Formula, Symmetry, System, Functional, Remark, Result
AgBSeS, Cc, -, r²SCAN, -, theoretical band gap Eg 1.76 eV
tetragonal intermetallic Ag2Au, "I4/mmm, no. 139", "biaxial ε∥ = +2%, (001) plane", HSE, without LO-TO splitting, highest optical phonon frequency at Γ 142 1/cm
HfTi4Mn, P-1, -, AM05, -, DOS within ~0.4 eV of EF 1.000 states/eV per atom
tetragonal Nb4Ni4SiGe3, "I4mm, no. 107", -, r²SCAN, -, DOS within ~0.4 eV of EF 0.694 states/eV per atom
monoclinic intermetallic MoAg, "P21/m, no. 11", -, PBEsol+DMFT, -, largest persistent d-electron local moment in the paramagnet 0.056 Bohr magnetons; highest instantaneous on-site magnetic moment of the d electrons 1.791 Bohr magnetons; quasiparticle mass enhancement 1/Z 1.107
Cd3Hg3S2Se4, P1, -, r²SCAN, doubtful: the gap is so narrow that the bands may be inverted, electron band mass 0.03 m0
tetragonal LaRuBN, "P4/nmm, no. 129", -, GGA-PBEsol, without LO-TO splitting, highest optical phonon frequency at Γ 934 1/cm
InSbS4, P2/m, -1.5% uniaxial strain along [010], r2SCAN+D3(BJ), without LO-TO splitting, highest optical phonon frequency at Γ 349 1/cm
Sn2TaSe4Te2, C2/m, -, r2SCAN+D3(BJ), -, E_f -0.43 eV/atom
cubic intermetallic TiCu7, "Fm-3m, no. 225", -, HSE, doubtful, E_f 0.11 eV/atom
tetragonal intermetallic NbPt3, "P4/mmm, no. 123", -, BEEF-vdW, -, softest optical mode frequency at q = 0 (negative if unstable) 73.71 1/cm
Ti3NbN4, Pmm2, -, SevenNet-0 (machine-learned potential), -, bulk elastic modulus 312 GPa